Simulation summary

| formula | system | theory | remark | ¹⁷O quadrupolar coupling constant C_Q [MHz] | quadrupolar asymmetry |
|---|---|---|---|---|---|
| reduced-density amorphous InGaZnO₄ (ρ = 5.53 g cm⁻³) | O atom (bonded to 1 In and 2 Ga; 2.70 Å from the defect) at an O vacancy (charge 0; the missing O was bonded to 2 In and 1 Ga; nearest metals Ga at 1.8 Å, In at 1.8 Å, In at 2.7 Å, Ga at 2.9 Å and Zn at 3.3 Å) | r²SCAN | such values missed their lab check; a learned potential made the glass | 5.29 | 0.22 |